{"formula": "zinc interstitial in amorphous GeO2", "case": "mean over cells' lowest sites", "xc": "r2SCAN+rVV10 on r2SCAN geometries", "remark": "not checked against measurements; a learned potential made the glass", "charge-state transition level (2+/0) referenced to the VBM [eV]": 2.20}
{"formula": "AlAs", "case": "chromium incorporated on the aluminum sublattice (CrAl), net spin 2 μB at charge +1 and 3 μB at charge 0", "xc": "DFT (r2SCAN)", "remark": "may be a broken-symmetry spin state; this method missed its lab check", "charge-state transition level (+/0) referenced to the VBM [eV]": 0.41, "charge-state transition level (+/0) under the CBM [eV]": 1.40}
{"formula": "α-Al2O3", "case": "calcium–germanium complex (CaAl–GeAl), in its lowest form at each charge", "xc": "hybrid DFT (HSE06)", "remark": "not checked against measurements", "charge-state transition level (2+/+) referenced to the VBM [eV]": 0.37, "pressure coefficient of the (+2/+1) charge transition level with respect to the valence band edge [meV/GPa]": -9, "pressure coefficient of the (+2/+1) transition level relative to the conduction band, as depth below the CBM [meV/GPa]": 60}
{"formula": "wurtzite ZnO", "sg": "P63mc", "case": "Au on Zn's site, net spin 0 μB at charge +1 and 1 μB at charge 0", "xc": "hybrid DFT (HSE06)", "charge-state transition level (+/0) referenced to the VBM [eV]": 1.01, "charge-state transition level (+/0) under the CBM [eV]": 1.53}
{"formula": "2H-MoS2", "sg": "P63/mmc", "case": "interstitial C", "xc": "DD-RSH-CAM", "remark": "a lower state may be missing; a charge may not be stable; this method missed its lab check", "charge-state transition level (-/2-) referenced to the VBM [eV]": 1.11, "charge-state transition level (-/2-) under the CBM [eV]": 0.27}
{"formula": "ferroelectric LiNbO3", "sg": "R3c", "case": "interstitial F", "xc": "DD-RSH-CAM", "remark": "a lower state may be missing; the guest may have taken a host atom's site; this method missed its lab check", "charge-state transition level (3+/2+) referenced to the VBM [eV]": 2.20, "charge-state transition level (3+/2+) under the CBM [eV]": 4.00, "charge-state transition level (2+/+) referenced to the VBM [eV]": 2.53, "charge-state transition level (2+/+) under the CBM [eV]": 3.66, "charge-state transition level (+/-) referenced to the VBM [eV]": 3.37, "charge-state transition level (+/-) under the CBM [eV]": 2.82}
{"formula": "MgAl2O4 spinel", "sg": "#227", "case": "cerium incorporated on the aluminum sublattice (CeAl)", "xc": "r2SCAN with HSE06 band edges", "remark": "less sure for a partly filled d or f shell; the host's gap may be too narrow; not checked against measurements", "charge-state transition level (+/0) referenced to the VBM [eV]": 4.18, "charge-state transition level (+/0) under the CBM [eV]": 3.00}
{"formula": "wurtzite AlN", "sg": "P63mc", "case": "Zn on Al's site next to interstitial H, net spin 1 μB at charge +1 and 0 μB at charge 0", "xc": "DFT (r2SCAN)", "remark": "one charge would lose its carrier to a band; this method missed its lab check", "charge-state transition level (+/0) referenced to the VBM [eV]": -0.16, "charge-state transition level (+/0) under the CBM [eV]": 5.06}
{"formula": "orthorhombic MgZnO2", "sg": "#26", "case": "rhenium incorporated on the magnesium sublattice (ReMg), an ordered alloy", "xc": "r2SCAN with HSE06 band edges", "remark": "spin-orbit coupling matters here, and is left out; less sure for a partly filled d or f shell; an unsure finite-size correction; the host's gap may be too narrow", "charge-state transition level (4+/3+) referenced to the VBM [eV]": 0.67, "charge-state transition level (4+/3+) under the CBM [eV]": 3.20, "charge-state transition level (3+/2+) referenced to the VBM [eV]": 2.01, "charge-state transition level (3+/2+) under the CBM [eV]": 1.85}
{"formula": "diamond cubic Si", "sg": "Fd-3m", "case": "Al on Si's site next to interstitial Cr, net spin 4 μB at charge +1 and 5 μB at charge 0", "xc": "hybrid DFT (HSE06)", "charge-state transition level (+/0) referenced to the VBM [eV]": 0.28, "charge-state transition level (+/0) under the CBM [eV]": 0.86}
{"formula": "wurtzite GaN", "sg": "P63mc", "case": "Fe on Ga's site next to interstitial H, net spin 5 μB at charge +1 and 4 μB at charge 0, in a metastable form at charge +1", "xc": "DFT (r2SCAN)", "remark": "this method missed its lab check", "charge-state transition level (+/0) referenced to the VBM [eV]": 0.67, "charge-state transition level (+/0) under the CBM [eV]": 1.69}
{"formula": "1T-HfS2", "case": "platinum incorporated on the hafnium sublattice (PtHf)", "xc": "r2SCAN+rVV10 with HSE06 band edges", "remark": "spin-orbit coupling matters here, and is left out; less sure for a partly filled d or f shell; a charge may not be stable", "charge-state transition level (0/-) referenced to the VBM [eV]": 1.71, "charge-state transition level (0/-) under the CBM [eV]": 0.15, "charge-state transition level (-/2-) referenced to the VBM [eV]": 1.82, "charge-state transition level (-/2-) under the CBM [eV]": 0.03}
{"formula": "GaP", "case": "nitrogen–silicon complex (NP–SiGa), in its lowest form at each charge", "xc": "DD-r2SCAN", "remark": "the pair may not be bound; not checked against measurements", "charge-state transition level (+/0) referenced to the VBM [eV]": 1.76, "pressure coefficient of the (+1/0) charge transition level with respect to the valence band edge [meV/GPa]": 8, "pressure coefficient of the (+1/0) transition level relative to the conduction band, as depth below the CBM [meV/GPa]": -26}
{"formula": "Zn4SeS3", "sg": "P-43m", "case": "Sn on S's site, an ordered alloy", "xc": "hybrid DFT (HSE06)", "remark": "the host's gap may be too narrow", "charge-state transition level (0/-) referenced to the VBM [eV]": 2.21, "charge-state transition level (0/-) under the CBM [eV]": 0.82}
{"formula": "isolated gallium adatom on an unsupported 2H-MoTe2 monolayer", "xc": "hybrid DFT (HSE06)", "remark": "the defect holds the carrier little better than the perfect sheet does; a charge is only barely stable; such values missed their lab check", "charge-state transition level (0/-) referenced to the VBM [eV]": 1.49, "charge-state transition level (0/-) under the CBM [eV]": 0.08, "vacuum-referenced (0/-1) charge transition level [eV]": -3.73}
{"formula": "sinoite (Si2N2O)", "case": "oxygen–silicon divacancy (VO–VSi), in its lowest form at each charge", "xc": "DD-r2SCAN", "remark": "not checked against measurements", "charge-state transition level (-/2-) referenced to the VBM [eV]": 4.13, "pressure coefficient of the (-1/-2) charge transition level with respect to the valence band edge [meV/GPa]": 27, "pressure coefficient of the (-1/-2) transition level relative to the conduction band, as depth below the CBM [meV/GPa]": 36}